With PBEsol, we obtain for LuAuF6 in No. 148 (remark: doubtful) an average volume per atom of 17.8 Å³ per atom.
With PBEsol, we obtain for Ca2Co4B4ON in Cmmm an average volume per atom of 10.1 Å³ per atom.
Calculations on GeSi3C6 in No. 8 with HSE06 yield an average volume per atom of 9.7 Å³ per atom.
Calculations on LuScAsTe in No. 160 with LAK yield an average volume per atom of 24.9 Å³ per atom.
With SCAN+rVV10, we obtain for GaAlS3 in No. 36 an average volume per atom of 19.5 Å³ per atom.
Calculations on TlHgInCl6 in No. 149 with PBEsol yield an average volume per atom of 29.9 Å³ per atom.
Calculations on ScCo2Al in No. 225 with HSE03 (remark: doubtful: the run may have ended in a false, metastable or unconverged electronic or spin state) yield an average volume per atom of 12.9 Å³ per atom.
Calculations on Ba3Zn2 in No. 164 with PET-OMAD-S (machine-learned potential) yield an average volume per atom of 38.3 Å³ per atom.